{"formula": "clean TiO2(110) (rutile)", "case": "reaction Ti* + SiBr4(g) → [1 Si in Ti's place]* + TiBr4(g) at a top Ti atom (originally bonded to 5 O), 1.15 nm² cell", "xc": "ωB97M-V//r2SCAN+rVV10", "remark": "not checked against measurements; sensitive to the slab's thickness", "reaction energy ΔE of the surface conversion [eV]": -0.25}
{"formula": "α-cristobalite SiO2(101) surface with 2.4 OSi(CH3)3 and 2.4 OH groups per nm²", "case": "Si atom (in a molecule with no bond to the surface; bonded to 3 O and C) of intact adsorbed SiPh(OMe)3, coverage 0.61 per nm²", "xc": "PBEsol ΔSCF on r2SCAN+rVV10 geometries", "remark": "not checked against measurements; one of several forms of this termination", "ΔE_b Si 2p3/2 relative to Si bonded to 3 O and C in phenyltrimethoxysilane vapor [eV]": -0.19}